With RPBE + dilute-defect thermodynamics, we obtain for Al3Zr in I4/mmm, tetragonal (Zr-rich by 0.2 at.%, D0_23 phase) (remark: the same calculation in r2SCAN missed its lab check on diffusion in compounds; may not be converged with the cell's size) an effective activation energy for diffusion along c via the Zr antisite-vacancy pair at 300 °C (formation + migration) of 3.07 eV.